Formula	Space group	System	Functional	Remark	Result
ligand-exchange reaction SiH2Cl2 + SiH4 → SiH3Cl + SiH3Cl in the gas phase	-	-	ωB97M-V//ωB97X-D3(BJ)	not checked against measurements	ΔH‡ (298 K, singlet path, vs. separated reactants) 174.5 kJ mol⁻¹
reduced-density amorphous InGaZnO4 (ρ = 5.24 g cm⁻³)	-	hydroxyl's O at interstitial H (charge +1)	r2SCAN ΔSCF	a learned potential made the glass; without the cell's charged background, about 0.2 eV higher per unit of positive charge; some sites aren't minima in HSE06; some sites include a lasting rearrangement of the glass	mean O 1s binding-energy shift of the 5 sites coordinated by 1 In and 1 Ga, referenced to the mean for O in the defect-free film 1.68 eV; avg. ΔBE(O 1s) (3 sites bonded to 3 Zn, vs. mean O BE of the defect-free film) 1.39 eV
MgO	Fm-3m	Na on Mg's site next to Na on Mg's site, charge -1, spin 1/2, about C2v symmetry, nucleus: Mg with 6 O at 2.07 to 2.19 Å, 4.49 Å from the atom with the most spin, mean of 2 alike	HSE	HSE06, which gave the structure, may spread the hole too far; the isotropic part lacks core polarization	²⁵Mg principal hyperfine coupling constant of smallest magnitude 0.60 MHz; ²⁵Mg A-tensor eigenvalue ranked second by absolute value 1.21 MHz; largest-magnitude principal value of the ²⁵Mg hyperfine tensor 1.21 MHz
P substituting for Cu at the Σ5 (310)[001] symmetric tilt grain boundary in fcc Cu	-	one P atom per 0.20 nm² of boundary, pulled along its normal at 0 K with the lateral lattice held, 40-site bicrystal 3.6 Å across at its narrowest with boundaries 12 Å apart, strain counted from the clean bicrystal's length, tension positive	GGA-PBEsol	-	normal stress under 0% tensile strain 1.1 GPa; normal stress under 3% tensile strain 6.5 GPa; normal stress under 6% tensile strain 10.7 GPa; normal stress under 9% tensile strain 13.5 GPa; normal stress under 10.5% tensile strain 13.7 GPa; normal stress under 11.25% tensile strain 11.2 GPa
amorphous GeSe2	-	reaction Ge-Se + H2O → Ge-OH + H-Se of one molecule with one Ge-Se bond, at one 2.34 Å bond picked for a low transition state, with the attacked Ge bonded to 4 Se, and the leaving Se to 2 Ge at an angle of 103° to the bond	rev-vdW-DF2 on r2SCAN+rVV10 geometries	the same calculation in r2SCAN+rVV10 missed its lab check on reaction energies; a learned potential made the glass	energy of reaction from the separated gas molecule and glass, negative when energetically favored 0.24 eV
SiH4 adsorbed on Ru/Si-terminated CsCl-type RuSi(110) precovered with 14.4 Si per nm²	-	slab area 0.97 × 10⁻¹⁴ cm² per cell	r2SCAN+rVV10//rev-vdW-DF2	the same calculation in rev-vdW-DF2 missed its lab check on clean surfaces	E_ads (negative if bound) -0.21 eV
amorphous In-Ga-Zn oxide (In:Ga:Zn = 3:2:1)	-	O atom (bonded to 3 In and 1 Zn; 3.92 Å from the defect) at interstitial H (charge -1; as H on metal; nearest metals Zn at 1.7 Å, In at 1.8 Å, In at 2.6 Å, In at 3.3 Å and Ga at 3.7 Å)	HSE06 on r2SCAN geometries	such values missed their lab check; a learned potential made the glass; usually not the lowest form at this charge	¹⁷O QCC (C_Q) 3.20 MHz
reaction Ni(iPr-dad)2* → Ni(CH3CH(CH3)NCHCHNC(CH3)CH3)(iPr-dad)* + H* on Ni/Si-terminated NiSi(111) precovered with 2.6 H per nm²	-	1.54 nm² cell, iPr-dad: 1,4-diisopropyl-1,4-diazabutadiene	rev-vdW-DF2	this method missed its lab check on clean surfaces' barriers; it binds differently on the clean surface	ETS(covered) − ETS(clean), both relative to the gas phase 0.45 eV
HfO2	Pca21	Ti on Hf's site, charge +2, spin 1, about C1 symmetry, nucleus: Hf with 7 O at 2.02 to 2.28 Å, 2.28 Å from the atom with the most spin	PBEsol on HSE06 geometries	a lower, rearranged state exists; the electron may be partly the host's own	spin density integrated over the atom's Voronoi cell -0.009 electrons
β-Si3N4(0001) terminated by 6.0 NH2 and 6.0 NH per nm², dosed with 5.3 HCl per nm²	-	one impact of a neutral 50 eV Ar atom, normal incidence, aimed 0.1 Å from the highest Si atom, on a line passing 1.22 Å from H 4.1 Å above the top and 0.33 Å from H 3.1 Å above the top, slab at 0 K, at the moment of greatest force on the projectile	r²SCAN	not checked against measurements; one trajectory, not a mean	potential energy V (zero for the slab at rest with the projectile far away) 10.21 eV
bare GaN (10-10) substrate	-	surface Ga atom (bonded to 3 N, and to C of the adsorbate; 0.1 Å above the adsorbate-free surface's top heavy atom) beside intact adsorbed Pt(MeCp)Me3, surface concentration Γ = 1.01 nm⁻²	r2SCAN on r2SCAN+rVV10 geometries	partly dissociated, with a bond stretched by over 18%; at best metastable, as a reacted form is lower	Ga Bader charge (ground state) 1.54 e; Bader atomic charge q(Ga) in the core-hole final state, hole charge counted 1.81 e
the aqueous oxidation of the Si-Si bond of SiH2(NH2)-SiH3 (a cluster model of silicon-rich nitride) by peracetic acid	-	3 further explicit waters, etchant at 1 mol/L, multistep oxidation	ωB97M-V/C-PCM//B3LYP-D4	this method missed its lab check	G(adduct intermediate) − G(separated reactants) at 25 °C -14.4 kJ mol⁻¹; Gibbs energy of the second transition state relative to the separated reactants, 2 Si-O bonds form, Si-Si breaks and O-O breaks, 25 °C 31.1 kJ mol⁻¹; ΔGPC relative to isolated reactants (T = 25 °C) -554.8 kJ mol⁻¹
P_In near the Al2O3/In-terminated InP(001) interface	-	IF 1, upper cation-terminated (001) InP face against Al2O3, depth 0.4 Å in InP, NN: 3 O, 2 P	TASK	one site in one model; includes a wider rearrangement of the stack; a charge may be bound only by the small cell; the same calculation in HSE06 missed its lab check	effective electron correlation energy, U_eff, of the defect in charge state +1 -1.16 eV
La-doped polar orthorhombic ZrO2 (Pca2₁) with La on 6.25% of cation sites and charge-compensating vacancies on 1.56% of O sites	-	Zr30La2O63 SQS supercell, one configuration, matched to the polar phase's (001) plane at +3% biaxial strain, own lowest-energy orientation	r2SCAN+rVV10	-	Bader charge of La (average) 2.15 e; Bader charge of Zr (average) 2.68 e; Bader charge of O (average) -1.35 e
Pd2Si	P-62m	K on Si's site, the lowest of the inequivalent sites, rich limits set by the pure elements or spontaneous vacancies, ignoring other compounds	optB86b-vdW on r2SCAN geometries	not checked against measurements	K impurity formation energy in the Pd-rich limit, referenced to bulk K 1.52 eV; K impurity formation energy in the Si-rich limit, referenced to bulk K 3.54 eV
(100)-oriented δ-ZnCl2 surface	-	reaction Zn(SMe2)* + 2 Cl* → Zn vacancy + ZnCl2(SMe2)(g) at a top Zn atom (originally bonded to 4 Cl), periodic surface cell, 1.82 nm² in area	r2SCAN+rVV10	not checked against measurements	energy to desorb the etch product 2.44 eV